Simulation summary

According to B3LYP-D4/C-PCM, the intermediate in the aqueous cleavage of the Si-O bond of Si(CH2Cl)(OH)2-OSiH3 (a cluster model of a low-k film or a silane's monolayer) by acid hydrolysis with H3O⁺ (3 further explicit waters, etchant at 1 mol/L, associative path; at this point: adduct) has a silicon–oxygen separation along the bond to the leaving group of 1.874 Å.
At the B3LYP-D4/C-PCM level, the second transition state in the aqueous cleavage of the Si-O bond of Si(OH)2-O in the ring Si(OH)2O(SiH2O)2 (a cluster model of strained SiO2) by HF (3 further explicit waters, etchant at 1 mol/L, associative path; at this point: Si-O breaks and H transfer) shows a silicon–oxygen separation along the bond to the leaving group of 1.937 Å and a magnitude of the imaginary wavenumber of 598 cm^-1.
According to B3LYP-D4/C-PCM, the third intermediate in the aqueous cleavage of the Si-O bond of Si(NHSiH3)2(OH)-OSiH3 (a cluster model of silicon oxynitride) by HF with H3O⁺ (3 further explicit waters, etchant at 1 mol/L, its parts already together, associative path; at this point: adduct) has a silicon–oxygen separation along the bond to the leaving group of 1.710 Å, a d(Si–F) of the new bond of 1.701 Å and an angle of the new bond relative to the bond to the leaving group of 94 °.
At the B3LYP-D4/C-PCM level, TS1 for Si–O cleavage by HF in the SiO2 cluster model Si(OSiH3)2(OH)-OSiH3 in aqueous solution (3 further explicit waters, etchant at 1 mol/L, associative path; at this point: Si-F forms and 2 H transfers) shows a silicon–oxygen separation along the bond to the leaving group of 1.682 Å, a magnitude of the imaginary wavenumber of 155 cm^-1, a forming Si–F bond distance of 2.092 Å and a forming bond–leaving group bond angle of 177 °.
At the B3LYP-D4/C-PCM level, the intermediate in the aqueous cleavage of the Si-O bond of Si(OSiH3)2(OH)-OSiH3 (a cluster model of SiO2) by water (helped by NH3) (3 further explicit waters, etchant at 1 mol/L, associative path; at this point: adduct) shows a silicon–oxygen separation along the bond to the leaving group of 1.806 Å.
According to B3LYP-D4/C-PCM, the third transition state for Si–O bond cleavage in Si(OSiH3)2(OH)-OSiH3 (SiO2 cluster model) by HF in water (3 further explicit waters, etchant at 1 mol/L, associative path; at this point: Si-O breaks) has a silicon–oxygen separation along the bond to the leaving group of 2.283 Å and a magnitude of the imaginary wavenumber of 126 cm^-1.
At the B3LYP-D4/C-PCM level, the second transition state in the aqueous cleavage of the Si-O bond of Si(OSiH3)2(OH)-OSiH3 (a cluster model of SiO2) by H2O2 (keeping its O-O bond) (3 further explicit waters, etchant at 1 mol/L, associative path; at this point: H transfer) shows a silicon–oxygen separation along the bond to the leaving group of 1.844 Å and a magnitude of the imaginary wavenumber of 538 cm^-1.
At the B3LYP-D4/C-PCM level, the second transition state in the aqueous cleavage of the Si-O bond of Si(OH)3-OSn(OH)3 (a cluster model of a silicate of Sn) by acid hydrolysis with H3O⁺ (3 further explicit waters, etchant at 1 mol/L, associative path; at this point: H transfer) shows a silicon–oxygen separation along the bond to the leaving group of 1.751 Å and a magnitude of the imaginary wavenumber of 583 cm^-1.
At the B3LYP-D4/C-PCM level, the first transition state for cleavage of the Si–O bond in the SiO2 cluster model Si(OSiH3)3-OH by HF2⁻ in aqueous solution (3 further explicit waters, etchant at 1 mol/L, associative path; at this point: Si-F forms and 2 H transfers) shows a silicon–oxygen separation along the bond to the leaving group of 1.648 Å, a magnitude of the imaginary wavenumber of 122 cm^-1, a forming Si–F bond distance of 2.273 Å and a forming bond–leaving group bond angle of 83 °.
At the B3LYP-D4/C-PCM level, the third intermediate in the aqueous cleavage of the Si-O bond of Si(CH2Cl)(OH)2-OSiH3 (a cluster model of a low-k film or a silane's monolayer) by HF with H3O⁺ (3 further explicit waters, etchant at 1 mol/L, its parts already together, associative path; at this point: adduct) shows a silicon–oxygen separation along the bond to the leaving group of 1.974 Å, a d(Si–F) of the new bond of 1.686 Å and an angle of the new bond relative to the bond to the leaving group of 175 °.
At the B3LYP-D4/C-PCM level, the first intermediate in the aqueous cleavage of the Si-O bond of Si(OH)3-OSiH3 (a cluster model of SiO2) by water (helped by acetic acid) (3 further explicit waters, etchant at 1 mol/L, associative path; at this point: adduct) shows a silicon–oxygen separation along the bond to the leaving group of 1.707 Å.
According to B3LYP-D4/C-PCM, the second TS in the Si-O bond-breaking reaction of the SiO2 model cluster Si(OSiH3)(OH)F-OSiH3 with HF2⁻(aq) (3 further explicit waters, etchant at 1 mol/L, associative path; at this point: Si-O breaks and H transfer) has a silicon–oxygen separation along the bond to the leaving group of 2.305 Å and a magnitude of the imaginary wavenumber of 147 cm^-1.